Q: What does PBE+rVV10L give for SnPb3Ge4 (space group P-43m)?
A: The ΔEf is 0.2 eV/atom.

Task: estimate the PBEsol result for hexagonal CaPb₂ (space group P6₃/mmc, no. 194).
Answer: V/N 31 Å³ per atom

Q: What does PET-OMat-S (machine-learned potential) give for orthorhombic Fe₂PtNi₅ (space group Pmmm, no. 47) (remark: without LO-TO splitting)?
A: The ω_max(Γ) is 260 1/cm.

Task: estimate the MACE-MPA-0 (machine-learned potential) result for rhombohedral In₂Ga₃Sb₅ (space group R3m, no. 160).
Answer: lowest zone-center optical phonon frequency (negative if imaginary) 28.58 1/cm

Q: What does LCBOP (force field) give for a nanosheet of C (uniaxial Δa/a0 = +3%, with a the shortest lattice vector)?
A: The energy relative to the unstrained structure is 21.48 meV per atom and the uniaxial membrane stress (negative in compression) is 8.501 N/m.

Task: estimate the PW91 result for tetragonal CoCuAl₄ (space group P4/mmm, no. 123) (remark: doubtful: it includes the strain energy of another functional's geometry).
Answer: ΔEf -0.2 eV/atom

Task: estimate the PBE result for S (space group Pm-3m).
Answer: mean density of states in a window of roughly ±0.2 eV centred on EF 0.466 states/eV per atom and mean Fermi speed 14.68 10⁵ m/s

Task: estimate the PET-MAD-S 1.6 (machine-learned potential) result for cubic NiTi₂ (space group Fm3̄m, no. 225) (remark: without LO-TO splitting).
Answer: ω_max(Γ) 247 1/cm

Q: What does PET-MAD-S 1.6 (machine-learned potential) give for orthorhombic NbTaSi₂ (space group Pmm2, no. 25) (pressurized to 2.5 GPa)?
A: The V/N is 16 Å³ per atom.

Q: What does PBE give for rhombohedral LaYAl₂O₆ (space group R32, no. 155)?
A: The V/N is 11 Å³ per atom.

Task: estimate the PBE result for orthorhombic Nb₃MoSe₈ (space group Pmm2, no. 25) ((010) biaxial strain, ε = -3%) (remark: doubtful: the k-mesh, or the interpolation on it, may be too coarse).
Answer: mean density of states in a window of roughly ±0.4 eV centred on EF 0.635 states/eV per atom

Q: What does rev-vdW-DF2 give for orthorhombic ScB₂P₃ (space group Cmcm, no. 63)?
A: The V/N is 14 Å³ per atom.

Task: estimate the LDA result for trigonal Al₃NPAs (space group P3m1, no. 156) ((0001) biaxial strain, ε = +2%).
Answer: energy relative to the unstrained structure 8.113 meV per atom and average in-plane stress (σxx + σyy)/2 (tensile > 0) 3.685 GPa

Q: What does r²SCAN give for monoclinic Hf₂Ta₃C₅ (space group C2/m, no. 12) (lattice parameters set to Ti₂Ta₃C₅ values)?
A: The mean density of states in a window of roughly ±0.2 eV centred on EF is 0.233 states/eV per atom.

Q: What does PBE give for orthorhombic ZrTa₂TiSi₄ (space group Pmm2, no. 25) (+0.75% [010] uniaxial strain)?
A: The V/N is 16 Å³ per atom.

Q: What does PBE give for hexagonal ScAl₂N₃ (space group P6₃mc, no. 186) (lattice parameters set to GaAl₂N₃ values)?
A: The hole effective mass (harmonic mean over directions) is 1.735 m0.

Task: estimate the PBEsol result for monoclinic HfSnO₄ (space group P2/c, no. 13).
Answer: V/N 12 Å³ per atom

Task: estimate the HSE06@PBE result for monoclinic GeSiO₄ (space group P2₁, no. 4) ((001) biaxial strain, ε = +1.6%).
Answer: calculated band gap 6.1 eV

Task: estimate the PET-OMat-S (machine-learned potential) result for tetragonal La₃FeAl₂O₉ (space group P4/mmm, no. 123).
Answer: lowest zone-center optical phonon frequency (negative if imaginary) 71.74 1/cm

Q: What does LDA give for orthorhombic Zr₂TiVSi₄ (space group Pmm2, no. 25)?
A: The mean density of states in a window of roughly ±0.2 eV centred on EF is 0.541 states/eV per atom.

Q: What does MACE-MPA-0 (machine-learned potential) give for orthorhombic CoNi₃ (space group Cmmm, no. 65) ((001) biaxial strain, ε = -1%)?
A: The V/N is 11 Å³ per atom.

Task: estimate the MACE-MPA-0 (machine-learned potential) result for rhombohedral BiAlO₃ (space group R32, no. 155) (remark: without LO-TO splitting).
Answer: ω_max(Γ) 610 1/cm

Task: estimate the PBE result for orthorhombic BaPbZr₂O₆ (space group Pmm2, no. 25) ((100) biaxial strain, ε = +3%).
Answer: V/N 16 Å³ per atom

Q: What does PET-MAD-S 1.6 (machine-learned potential) give for tetragonal HfTiO₄ (space group I4̄m2, no. 119) ((001) biaxial strain, ε = +0.75%)?
A: The lowest zone-center optical phonon frequency (negative if imaginary) is -171.4 1/cm.